Within EAM (force field), PtCu4 (I4/m) (remark: without LO-TO splitting) is found to have a maximum zone-center phonon frequency (no LO-TO splitting) of 264 cm⁻¹. Within CHGNet 0.3.0 (machine-learned potential), CaF2-type NiSi2 ((110) in-plane biaxial strain of -0.75%) (remark: without LO-TO splitting) is found to have a maximum zone-center phonon frequency (no LO-TO splitting) of 193 cm⁻¹. NaAgGa2S2Te2 (C2) was studied in HSE06 hybrid DFT (remark: without LO-TO splitting), where its maximum zone-center phonon frequency (no LO-TO splitting) equals 339 cm⁻¹. Within MACE-MPA-0 (machine-learned potential), Ru2Ga3 (I4/mmm) (uniaxial strain ∥ [100]: +1.5%, transverse dimensions constant) (remark: without LO-TO splitting) is found to have a maximum zone-center phonon frequency (no LO-TO splitting) of 207 cm⁻¹. RbMgP (P4/nmm) was studied in DFT (PBEsol) (remark: without LO-TO splitting), where its maximum zone-center phonon frequency (no LO-TO splitting) equals 333 cm⁻¹. Hf3NbPd8 (Immm) was studied in r2SCAN meta-GGA (remark: without LO-TO splitting), where its maximum zone-center phonon frequency (no LO-TO splitting) equals 199 cm⁻¹. Within r2SCAN meta-GGA, LuMgNO (P4/mmm) (remark: without LO-TO splitting) is found to have a maximum zone-center phonon frequency (no LO-TO splitting) of 536 cm⁻¹. Ca2NbO4 (I4/mmm) was studied in MACE-MPA-0 (machine-learned potential) (remark: without LO-TO splitting), where its maximum zone-center phonon frequency (no LO-TO splitting) equals 636 cm⁻¹.